Relaxed structures from a DFT study of these cases:
- interstitial O in Nb (Im-3m)
- interstitial O next to a vacancy of Nb in Nb (Im-3m)

They can include metastable forms and reference structures, such as a clean host or a free molecule. Learned potentials proposed many of the starting structures, and made any amorphous part.

A periodic cell (216 Nb and 1 O atoms), relaxed in r2SCAN:
217
Lattice="-9.9131 9.9131 9.9131 9.9131 -9.9131 9.9131 9.9131 9.9131 -9.9131" pbc="T T T"
Nb 9.881 9.881 -6.528
Nb 11.565 8.245 -4.927
Nb 8.256 8.256 -4.947
Nb 8.245 11.565 -4.927
Nb 6.614 3.304 -3.3
Nb 16.517 3.304 -3.3
Nb 3.304 6.614 -3.3
Nb 6.609 6.609 -3.301
Nb 9.918 6.596 -3.306
Nb 13.213 6.596 -3.306
Nb 6.596 9.918 -3.306
Nb 9.899 9.899 -3.258
Nb 6.596 13.213 -3.306
Nb 3.304 16.517 -3.3
Nb 11.565 1.652 -1.654
Nb 11.565 4.942 -1.652
Nb 4.96 4.96 -1.653
Nb 8.258 8.258 -1.652
Nb 1.652 11.565 -1.654
Nb 4.942 11.565 -1.652
Nb 8.245 1.652 -1.642
Nb 14.885 1.652 -1.642
Nb 8.259 4.951 -1.649
Nb 14.872 4.951 -1.649
Nb 1.652 8.245 -1.642
Nb 11.565 8.239 -1.639
Nb 4.951 8.259 -1.649
Nb 8.239 11.565 -1.639
Nb 1.652 14.885 -1.642
Nb 4.951 14.872 -1.649
Nb 9.908 0.008 0
Nb 13.223 0.008 0
Nb 0.053 0.053 0
Nb 3.252 0.053 0
O 1.652 1.652 0
Nb 0.053 3.252 0
Nb 3.252 3.252 0
Nb 6.576 3.311 0
Nb 9.908 3.296 0
Nb 13.223 3.296 0
Nb 3.311 6.576 0
Nb 6.611 6.611 0
Nb 9.913 6.594 0
Nb 13.218 6.594 0
Nb 0.008 9.908 0
Nb 3.296 9.908 0
Nb 6.594 9.913 0
Nb 9.906 9.906 0
Nb 0.008 13.223 0
Nb 3.296 13.223 0
Nb 6.594 13.218 0
Nb 8.259 -1.647 1.649
Nb 14.872 -1.647 1.649
Nb 8.245 1.652 1.642
Nb 14.885 1.652 1.642
Nb 8.259 4.951 1.649
Nb 14.872 4.951 1.649
Nb 1.652 8.245 1.642
Nb 11.565 8.239 1.639
Nb -1.647 8.259 1.649
Nb 4.951 8.259 1.649
Nb 8.239 11.565 1.639
Nb -1.647 14.872 1.649
Nb 1.652 14.885 1.642
Nb 4.951 14.872 1.649
Nb 1.652 -1.649 1.673
Nb 11.565 -1.638 1.652
Nb -1.649 1.652 1.673
Nb 4.953 1.652 1.673
Nb 11.565 1.652 1.654
Nb 11.565 4.942 1.652
Nb 1.652 4.953 1.673
Nb 4.96 4.96 1.653
Nb 8.258 8.258 1.652
Nb -1.638 11.565 1.652
Nb 1.652 11.565 1.654
Nb 4.942 11.565 1.652
Nb 1.652 1.652 2.051
Nb 9.918 -3.292 3.306
Nb 13.213 -3.292 3.306
Nb 6.614 0 3.3
Nb 9.912 0.004 3.303
Nb 13.219 0.004 3.303
Nb 16.517 0 3.3
Nb 6.614 3.304 3.3
Nb 9.912 3.3 3.303
Nb 13.219 3.3 3.303
Nb 16.517 3.304 3.3
Nb 0 6.614 3.3
Nb 3.304 6.614 3.3
Nb 6.609 6.609 3.301
Nb 9.918 6.596 3.306
Nb 13.213 6.596 3.306
Nb -3.292 9.918 3.306
Nb 0.004 9.912 3.303
Nb 3.3 9.912 3.303
Nb 6.596 9.918 3.306
Nb 9.899 9.899 3.258
Nb -3.292 13.213 3.306
Nb 0.004 13.219 3.303
Nb 3.3 13.219 3.303
Nb 6.596 13.213 3.306
Nb 0 16.517 3.3
Nb 3.304 16.517 3.3
Nb 3.337 -0.032 3.385
Nb -0.032 3.337 3.385
Nb 3.337 3.337 3.385
Nb 8.27 1.652 4.95
Nb 14.86 1.652 4.95
Nb 11.565 8.245 4.927
Nb 1.652 8.27 4.95
Nb 8.256 8.256 4.947
Nb 8.245 11.565 4.927
Nb 1.652 14.86 4.95
Nb 4.961 -1.657 4.966
Nb 8.265 -1.648 4.957
Nb 11.565 -1.643 4.963
Nb 14.866 -1.648 4.957
Nb 4.973 1.652 4.986
Nb 11.565 1.652 4.957
Nb 11.565 4.947 4.963
Nb -1.657 4.961 4.966
Nb 1.652 4.973 4.986
Nb 4.961 4.961 4.966
Nb 8.265 4.953 4.957
Nb 14.866 4.953 4.957
Nb -1.648 8.265 4.957
Nb 4.953 8.265 4.957
Nb -1.643 11.565 4.963
Nb 1.652 11.565 4.957
Nb 4.947 11.565 4.963
Nb -1.648 14.866 4.957
Nb 4.953 14.866 4.957
Nb 1.652 1.652 5.079
Nb 9.881 9.881 6.528
Nb 6.609 -3.304 6.612
Nb 9.913 -3.299 6.613
Nb 6.622 0.005 6.607
Nb 9.917 -0.001 6.61
Nb 13.213 -0.001 6.61
Nb 6.622 3.3 6.607
Nb 9.917 3.305 6.61
Nb 13.213 3.305 6.61
Nb -3.304 6.609 6.612
Nb 0.005 6.622 6.607
Nb 3.3 6.622 6.607
Nb 6.609 6.609 6.612
Nb 9.913 6.604 6.613
Nb -3.299 9.913 6.613
Nb -0.001 9.917 6.61
Nb 3.305 9.917 6.61
Nb 6.604 9.913 6.613
Nb -0.001 13.213 6.61
Nb 3.305 13.213 6.61
Nb 3.318 -0.014 6.656
Nb -0.014 3.318 6.656
Nb 3.318 3.318 6.656
Nb 11.565 -4.96 8.24
Nb -4.96 11.565 8.24
Nb 8.258 -4.954 8.26
Nb 4.96 -1.655 8.261
Nb 8.266 -1.654 8.264
Nb 1.652 1.652 8.284
Nb 4.978 1.652 8.274
Nb 8.276 1.652 8.261
Nb -1.655 4.96 8.261
Nb 1.652 4.978 8.274
Nb 4.96 4.96 8.261
Nb 8.266 4.958 8.264
Nb -4.954 8.258 8.26
Nb -1.654 8.266 8.264
Nb 1.652 8.276 8.261
Nb 4.958 8.266 8.264
Nb 8.258 8.258 8.26
Nb 6.641 -6.602 9.913
Nb 6.606 -3.302 9.913
Nb 9.906 -3.337 9.913
Nb 3.312 -0.007 9.913
Nb 6.624 -0.001 9.913
Nb -0.007 3.312 9.913
Nb 3.312 3.312 9.913
Nb 6.624 3.305 9.913
Nb -6.602 6.641 9.913
Nb -3.302 6.606 9.913
Nb -0.001 6.624 9.913
Nb 3.305 6.624 9.913
Nb 6.606 6.606 9.913
Nb 9.906 6.641 9.913
Nb -3.337 9.906 9.913
Nb 6.641 9.906 9.913
Nb 1.652 1.652 11.542
Nb 8.258 -4.954 11.566
Nb 4.96 -1.655 11.565
Nb 4.978 1.652 11.552
Nb -1.655 4.96 11.565
Nb 1.652 4.978 11.552
Nb 4.96 4.96 11.565
Nb -4.954 8.258 11.566
Nb 8.258 8.258 11.566
Nb 6.609 -3.304 13.214
Nb 3.318 -0.014 13.171
Nb -0.014 3.318 13.171
Nb 3.318 3.318 13.171
Nb -3.304 6.609 13.214
Nb 6.609 6.609 13.214
Nb 1.652 1.652 14.748
Nb 4.973 1.652 14.84
Nb 1.652 4.973 14.84
Nb 4.961 -1.657 14.86
Nb -1.657 4.961 14.86
Nb 4.961 4.961 14.86
Nb 3.337 -0.032 16.441
Nb -0.032 3.337 16.441
Nb 3.337 3.337 16.441
Nb 1.652 1.652 17.775
Nb 1.652 -1.649 18.153
Nb -1.649 1.652 18.153

A periodic cell (215 Nb and 1 O atoms), relaxed in r2SCAN:
216
Lattice="-9.9131 9.9131 9.9131 9.9131 -9.9131 9.9131 9.9131 9.9131 -9.9131" pbc="T T T"
Nb 9.913 6.63 -6.63
Nb 6.63 9.881 -6.63
Nb 6.611 13.192 -6.611
Nb 8.263 4.957 -4.959
Nb 11.563 4.957 -4.959
Nb 4.957 8.238 -4.957
Nb 8.253 8.244 -4.982
Nb 11.573 8.244 -4.982
Nb 4.959 11.538 -4.959
Nb 8.251 11.556 -5.001
Nb 4.955 14.844 -4.955
Nb 9.913 3.305 -3.296
Nb 3.308 6.599 -3.308
Nb 6.612 6.594 -3.306
Nb 9.913 6.618 -3.315
Nb 13.214 6.594 -3.306
Nb 3.303 9.908 -3.303
Nb 6.617 9.899 -3.316
Nb 3.304 13.215 -3.304
Nb 6.612 13.2 -3.312
Nb 3.304 16.509 -3.304
Nb 4.96 4.94 -1.652
Nb 14.866 4.94 -1.652
Nb 1.686 5.019 -1.686
Nb 8.26 4.957 -1.654
Nb 11.566 4.957 -1.654
Nb 1.665 8.305 -1.665
Nb 8.265 8.264 -1.655
Nb 1.657 11.581 -1.657
Nb 4.965 11.567 -1.655
Nb 1.66 14.886 -1.66
Nb 8.257 1.655 -1.648
Nb 11.57 1.655 -1.648
Nb 4.968 8.255 -1.65
Nb 1.6 18.219 -1.6
Nb 1.531 1.62 -1.531
Nb 3.33 0.004 0
Nb 6.59 0.004 0
Nb 9.913 0.008 0
Nb 13.236 0.004 0
Nb 16.497 0.004 0
O 0 1.59 0
Nb 3.285 3.314 0
Nb 6.589 3.29 0
Nb 9.913 3.316 0
Nb 13.237 3.29 0
Nb 0 3.709 0
Nb 3.319 6.631 0
Nb 6.622 6.607 0
Nb 9.913 6.615 0
Nb 13.204 6.607 0
Nb 0 6.726 0
Nb 0 9.947 0
Nb 3.323 9.932 0
Nb 6.618 9.916 0
Nb 0 13.22 0
Nb 3.307 13.231 0
Nb 0 16.472 0
Nb -1.531 1.62 1.531
Nb 1.531 1.62 1.531
Nb 8.258 -1.649 1.648
Nb 11.568 -1.649 1.648
Nb 8.257 1.655 1.648
Nb 11.57 1.655 1.648
Nb 4.968 8.255 1.65
Nb -1.6 18.219 1.6
Nb 1.6 18.219 1.6
Nb 4.912 1.643 1.662
Nb 14.914 1.643 1.662
Nb 4.96 4.94 1.652
Nb 14.866 4.94 1.652
Nb -1.686 5.019 1.686
Nb 1.686 5.019 1.686
Nb 8.26 4.957 1.654
Nb 11.566 4.957 1.654
Nb -1.665 8.305 1.665
Nb 1.665 8.305 1.665
Nb 8.265 8.264 1.655
Nb -1.657 11.581 1.657
Nb 1.657 11.581 1.657
Nb 4.965 11.567 1.655
Nb -1.66 14.886 1.66
Nb 1.66 14.886 1.66
Nb 0 0.004 3.33
Nb 3.283 -0.032 3.283
Nb 6.597 -0.014 3.296
Nb 9.913 0.002 3.295
Nb 13.229 -0.014 3.296
Nb 0 3.314 3.285
Nb 3.302 3.279 3.302
Nb 6.601 3.287 3.301
Nb 9.913 3.305 3.296
Nb 13.225 3.287 3.301
Nb -3.308 6.599 3.308
Nb 0 6.631 3.319
Nb 3.308 6.599 3.308
Nb 6.612 6.594 3.306
Nb 9.913 6.618 3.315
Nb 13.214 6.594 3.306
Nb -3.303 9.908 3.303
Nb 0 9.932 3.323
Nb 3.303 9.908 3.303
Nb 6.617 9.899 3.316
Nb -3.304 13.215 3.304
Nb 0 13.231 3.307
Nb 3.304 13.215 3.304
Nb 6.612 13.2 3.312
Nb -3.304 16.509 3.304
Nb 3.304 16.509 3.304
Nb 8.263 -1.658 4.945
Nb 11.563 -1.658 4.945
Nb 1.662 1.643 4.912
Nb 8.258 1.654 4.948
Nb 11.568 1.654 4.948
Nb 4.956 -1.676 4.956
Nb 4.954 1.625 4.954
Nb -1.652 4.94 4.96
Nb 1.652 4.94 4.96
Nb 4.959 4.931 4.959
Nb 8.263 4.957 4.959
Nb 11.563 4.957 4.959
Nb -4.957 8.238 4.957
Nb 4.957 8.238 4.957
Nb 8.253 8.244 4.982
Nb 11.573 8.244 4.982
Nb -1.65 8.255 4.968
Nb 1.65 8.255 4.968
Nb -4.959 11.538 4.959
Nb 4.959 11.538 4.959
Nb -1.655 11.567 4.965
Nb 1.655 11.567 4.965
Nb 8.251 11.556 5.001
Nb -4.955 14.844 4.955
Nb 4.955 14.844 4.955
Nb 9.913 -6.599 6.628
Nb 6.605 -3.314 6.605
Nb 9.913 -3.282 6.594
Nb 0 0.004 6.59
Nb 3.296 -0.014 6.597
Nb 6.61 -0.005 6.61
Nb 9.913 0.019 6.59
Nb 0 3.29 6.589
Nb 3.301 3.287 6.601
Nb 6.609 3.302 6.609
Nb 9.913 3.318 6.606
Nb -3.306 6.594 6.612
Nb 0 6.607 6.622
Nb 3.306 6.594 6.612
Nb 6.609 6.596 6.609
Nb 9.913 6.63 6.63
Nb -6.63 9.881 6.63
Nb -3.316 9.899 6.617
Nb 0 9.916 6.618
Nb 3.316 9.899 6.617
Nb 6.63 9.881 6.63
Nb -6.611 13.192 6.611
Nb -3.312 13.2 6.612
Nb 3.312 13.2 6.612
Nb 6.611 13.192 6.611
Nb 8.227 -4.894 8.227
Nb 8.248 -1.608 8.248
Nb 4.945 -1.658 8.263
Nb 1.648 -1.649 8.258
Nb -1.648 1.655 8.257
Nb 1.648 1.655 8.257
Nb 4.948 1.654 8.258
Nb 8.256 1.667 8.256
Nb -4.959 4.957 8.263
Nb -1.654 4.957 8.26
Nb 1.654 4.957 8.26
Nb 4.959 4.957 8.263
Nb 8.253 4.973 8.253
Nb -4.982 8.244 8.253
Nb 4.982 8.244 8.253
Nb -1.655 8.264 8.265
Nb 1.655 8.264 8.265
Nb 8.313 8.306 8.313
Nb -5.001 11.556 8.251
Nb 5.001 11.556 8.251
Nb 8.382 -8.293 8.382
Nb 6.628 -6.599 9.913
Nb 6.594 -3.282 9.913
Nb 0 0.008 9.913
Nb 3.295 0.002 9.913
Nb 6.59 0.019 9.913
Nb -3.296 3.305 9.913
Nb 0 3.316 9.913
Nb 3.296 3.305 9.913
Nb 6.606 3.318 9.913
Nb -6.63 6.63 9.913
Nb -3.315 6.618 9.913
Nb 0 6.615 9.913
Nb 3.315 6.618 9.913
Nb 6.63 6.63 9.913
Nb 4.945 -1.658 11.563
Nb 1.648 -1.649 11.568
Nb -1.648 1.655 11.57
Nb 1.648 1.655 11.57
Nb 4.948 1.654 11.568
Nb -4.959 4.957 11.563
Nb -1.654 4.957 11.566
Nb 1.654 4.957 11.566
Nb 4.959 4.957 11.563
Nb -4.982 8.244 11.573
Nb 4.982 8.244 11.573
Nb 0 0.004 13.236
Nb 3.296 -0.014 13.229
Nb 0 3.29 13.237
Nb 3.301 3.287 13.225
Nb -3.306 6.594 13.214
Nb 0 6.607 13.204
Nb 3.306 6.594 13.214
Nb 1.662 1.643 14.914
Nb -1.652 4.94 14.866
Nb 1.652 4.94 14.866
Nb 0 0.004 16.497
